Simulation summary

Compound, Symmetry, Functional, Remark, Electron effective mass [m_0]
SrBaSi8O18, P312, SOGGA11, -, 0.71
Ga6PSb5, Pmm2, r2SCAN, -, 0.03
ZnFr2F4, I4/mmm, PBEsol, -, 0.36
ZnAg2SiSeS3, P1, PBEsol, -, 0.17
Zn2BeMgSe4, R3m, LMBJ, -, 0.22
Zn2MnI6, P-31m, LDA, -, 0.83
MgP2O6, P-31m, r²SCAN+D3(BJ)-ATM, -, 0.46
SnMoO4, P213, r2SCAN, -, 4.93
MnPbF6, R-3m, r²SCAN+rVV10, -, 0.87
Sc2Se3, C2/m, PBEsol, doubtful, 0.35
Sn2K2PSb, P3m1, LDA, -, 0.30
ZnTeO4, P2/c, HISS, -, 0.32